When monoclinic MnMoCl₅ (space group #15) is calculated with r²SCAN, the ⟨dNN⟩ (Cl site, 2-fold coordination) is 2.415 Å.

When orthorhombic Bi₂MgBa₂ (space group #36) (uniaxial [010] strain of -1.6%) is calculated with HSE06, the computed VBM–CBM gap is 0.94 eV.

We ran SCAN on monoclinic AlCsS₂ (space group #15) (lattice parameters set to CsAlSe₂ values) (remark: doubtful) and found that its harmonic average of the effective mass of holes over crystal directions is 2.594 mₑ.

When trigonal GaInLa₂C₂O₂ (space group #156) is calculated with r²SCAN, the computed direct band gap is 1.597 eV.